Computed values

Within HSE06 hybrid DFT, Ca on Al's site next to Li on Al's site in wurtzite AlN in P63mc (charge -2, spin 1/2, about Cs symmetry, nucleus: Al with 4 N at 1.86 to 1.90 Å, 4.5 Å from the atom with the most spin, mean of 2 alike) (remark: the isotropic part lacks core polarization) is found to have a principal ²⁷Al hyperfine coupling of smallest magnitude of 1.98 MHz, an intermediate-magnitude principal component of A(²⁷Al) of 2.01 MHz and a largest-magnitude principal value of the ²⁷Al hyperfine tensor of 5.17 MHz.

The Co interstitial (Co_i) in zinc blende GaAs in F-43m (charge +1, 2 unpaired electrons, no free-carrier scattering) was studied in PBEsol (partly with r2SCAN force constants) + T-matrix and Boltzmann transport (remark: the same calculation in r2SCAN missed its lab check on dopants that give free carriers; the defect's scattering is probably a little low; leaves out scattering by the defect's spin or reorientation), where its κ_lat(300 K) at a defect concentration of 1×10¹⁷ cm⁻³ equals 35.9 W/m-K, its κL at 300 K with 1 × 10¹⁸ defects/cm³ equals 35.6 W/m-K, its phonon contribution to the thermal conductivity at 300 K with 1 × 10¹⁹ defects per cm³ equals 33.3 W/m-K, its phonon thermal conductivity at 300 K and a defect density of 1 × 10²⁰ cm⁻³ equals 24.1 W/m-K and its phononic thermal conductivity at 300 K with 1 × 10²¹ defects per cubic centimetre equals 11.8 W/m-K.

Within HSE06 hybrid DFT, Au on Si's site in HfSiO4 in I41/amd (with the pure elements as reservoirs) (remark: not checked against measurements) is found to have a defect formation energy at mid-gap of 11.85 eV, a thermodynamically stable charge state at EF = E_VBM + Eg/2 of -1 e, a formation energy at the VBM for charge state +1 of 12.24 eV, a formation energy at the VBM for charge state 0 of 13.42 eV, a formation energy at the VBM for charge state -1 of 15.47 eV and a formation energy at the VBM for charge state -2 of 19.18 eV.

Within PBEsol on rescaled r2SCAN geometries, Br_i migration in W in Pm-3n (remark: not checked against measurements; the small cell strains the saddle, raising its energy) is found to have an Em (3D diffusion, without ZPE) of 0.80 eV and a 3D diffusion barrier with r2SCAN zero-point correction of 0.78 eV.

Within HSE06 + one-dimensional multiphonon theory, Cu on the Ti site (Cu_Ti) in rutile (TiO2) (net spin 1 μB at charge -2 and 0 μB at charge -3) (remark: the carrier changes its orbital on the way; depends on the cell's size; other routes probably dominate; such values missed their lab check badly, and real capture can be far faster) is found to have an electron-capture cross section of the -2 charge state at 300 K, direct multiphonon process of 3.7e-17 cm², an electron-capture cross section of the -2 charge state at 150 K, direct multiphonon process of 5.1e-17 cm², an electron-capture cross section of the -2 charge state at 450 K, direct multiphonon process of 2.9e-17 cm², an electron capture coefficient Cn at 300 K by direct multiphonon capture, initial charge state -2 of 4.6e-10 cm³/s and a thermal activation energy of σn near 300 K, electron capture at q = -2 of -0.01 eV.

C on O's site with added F near the interface of amorphous HfO2 on amorphous InGaZnO4 (0.9 Å into the amorphous InGaZnO4 from interface 1) was studied in TASK (remark: one site in one model; one charge is only metastable; the glass itself may hold the carrier; includes a wider rearrangement of the stack; the same calculation in HSE06 missed its lab check), where its thermodynamic charge-state transition energy (+2/+1) measured from the valence band top of amorphous InGaZnO4 equals 2.70 eV, its thermodynamic charge-state transition energy (+1/0) measured from the valence band top of amorphous InGaZnO4 equals 3.06 eV, its thermodynamic charge-state transition energy (+1/-1) measured from the valence band top of amorphous InGaZnO4 equals 2.84 eV and its thermodynamic charge-state transition energy (0/-1) measured from the valence band top of amorphous InGaZnO4 equals 2.62 eV.

(111)-oriented polar orthorhombic Hf0.5Zr0.5O2 (space group Pca2_1) between short-circuited (0001)-oriented ruthenium electrodes (6 cation planes thick, ordered alloy, hcp Ru strained to fit the film, abrupt single-domain model, polarization counted from cubic fluorite, with Sc in place of all the outermost cations and 1/2 O removed for each outermost cation at its top interface) was studied in RPBE on r2SCAN+rVV10 geometries (remark: not checked against measurements; such voltages were far off in lab checks, mostly with the wrong sign), where its top-minus-bottom electron barrier asymmetry at D = 0, expressed as a voltage equals 0.25 V.

gaseous InMe2I (name: iododimethylindium) was studied in G0W0@ωB97X-D3(BJ)//ωB97X-D3(BJ), where its EB of occupied level 1 (numbered from the HOMO, degenerate levels grouped) equals 9.1 eV.